First-principles data

1. As1 Ge1 P1 Zn1 (001) surface (Cc, No. 9), half a layer of AsP termination above ZnGe, from the bulk band edges: r2SCAN electron affinity χ 4.13 eV
2. Cd1 Ge2 Y2 (001) surface (P4/mbm, No. 127), 2 Y termination above CdGe₂: r2SCAN work function Φ 3.60 eV
3. NaFe(SO4)F·2H2O (P21/m), (001) surface, ending in O over O and 2 H: r²SCAN+U calculated E_gap at the surface 3.60 eV
4. As2 Ru3 Ti2 (011̄2) surface (R3m, No. 160), Ru termination above 2 Ti, from the bulk band edges: HSE06 electron affinity χ 3.05 eV
5. Cl1 In1 S4 Sb2 (C2/m, No. 12), point defect In_Sb, 4i position, fractional coordinates 0.45, 0, 0.22: r²SCAN+rVV10 with HSE06 band edges (remark: further charges may be stable) (0/2−) defect level above the top of the valence band 1.60 eV, (0/2−) defect level below the bottom of the conduction band 0.60 eV
6. Ca1 Ga4 (101) surface (I4/mmm, No. 139), Ca termination above Ga: r2SCAN work function Φ 2.61 eV
7. LaV₀.₇₅Pd₀.₂₅O₃ (P2₁/c, No. 14), chemically disordered alloy: HSE06 calculated band gap Eg 0.66 eV
8. tetragonal SrTiO₃ (I4/mcm, No. 140), interstitial indium diffusion, triply positive: HSE06 3D migration energy barrier Em 0.75 eV